Within DFT (r2SCAN), interstitial Ag at the 90° Shockley partial in Si [Fd-3m] (Burgers vector 1/6⟨112⟩, line along ⟨110⟩, glide plane (111), core structure: glide set, with the single-period reconstruction, one defect per 15.4 Å of line) (remark: this method missed its lab check; the clean core has a lower form, which was corrected for) is found to have a defect–dislocation interaction energy at defect charge q = +1, with attraction counted as positive of 0.99 eV.
Interstitial S at the 60° dislocation with Burgers vector b = 1/2⟨110⟩ in platinum (Pt) [Fm-3m] (Burgers vector 1/2⟨110⟩, line along ⟨110⟩, glide plane (111), one defect per 8.3 Å of line) was studied in r2SCAN on PBEsol geometries (remark: this method missed its lab check in other metals), where its defect–dislocation binding energy, positive for attraction equals 3.44 eV.
Si_Ta at a ⟨100⟩-type edge dislocation in tantalum (Ta) [Im-3m] (Burgers vector ⟨100⟩, line along ⟨011⟩, glide plane (011), one defect per 9.3 Å of line) was studied in DFT-PBEsol (remark: the same calculation in r2SCAN missed its lab check), where its defect–dislocation binding energy, positive for attraction equals 2.23 eV.
Within HSE06 on r2SCAN geometries, O interstitial at a perfect basal screw dislocation in gallium nitride (GaN) [P6$_{3}$mc] (Burgers vector 1/3⟨11-20⟩, line along ⟨11-20⟩, core structure: shuffle set, in the middle of a six-membered ring, one defect per 12.7 Å of line) (remark: the same calculation in r2SCAN missed its lab check in Si; the core shifts or is rebuilt, so it depends on the defects' spacing) is found to have a defect–dislocation interaction energy at defect charge q = 0, with attraction counted as positive of 3.80 eV.
S-site P at a perfect (undissociated) screw dislocation in zinc sulfide (ZnS) [F-43m] (Burgers vector 1/2⟨110⟩, line along ⟨110⟩, core structure: shuffle set, in the middle of a six-membered ring, one defect per 15.2 Å of line) was studied in HSE06 on r2SCAN geometries (remark: the same calculation in r2SCAN missed its lab check in Si), where its segregation energy to the dislocation with E$_{F}$ at VBM + 0.13 eV, sign chosen so that positive means attraction equals 1.93 eV and its segregation energy to the dislocation with E$_{F}$ at VBM + 3.19 eV, sign chosen so that positive means attraction equals 0.13 eV.
Within r2SCAN on PBEsol geometries, W-site In impurity at the mixed dislocation (b = 1/2⟨111⟩, character angle 71°) in tungsten (W) [Im-3m] (Burgers vector 1/2⟨111⟩, line along ⟨111⟩, glide plane (110), one defect per 8.2 Å of line) (remark: this method missed its lab check) is found to have a defect–dislocation binding energy, positive for attraction of 1.20 eV.
Within RPBE on PBEsol geometries, V on Ru's site at the basal ⟨a⟩ edge dislocation in Ru [P63/mmc] (Burgers vector 1/3⟨11-20⟩, line along ⟨1-100⟩, glide plane (0001), one defect per 9.3 Å of line) (remark: the same calculation in r2SCAN missed its lab check in other metals) is found to have a defect–dislocation binding energy, positive for attraction of 0.36 eV.
Be on In's site at the perfect screw dislocation in InP [F-43m] (Burgers vector 1/2⟨110⟩, line along ⟨110⟩, core structure: glide set, reconstructed with a double period, one defect per 16.7 Å of line) was studied in DFT (r2SCAN) (remark: this method missed its lab check in Si), where its defect–dislocation interaction energy at E$_{F}$ = E$_{g}$/2 above the VBM, attraction counted as positive, charge +1 at the core and -1 in bulk equals 0.53 eV and its defect–dislocation interaction energy at defect charge q = -1, with attraction counted as positive equals 0.24 eV.